DFT results

formula & system & method & remark & workfunction [eV] \\
\hline
Sn$_{2}$GeS$_{2}$Se$_{4}$ & $\mathrm{As_{Se}}$ (site 1 of 4) in a sheet, As doping level: 12.5% & PBE+D3(BJ) & doubtful & 4.81 \\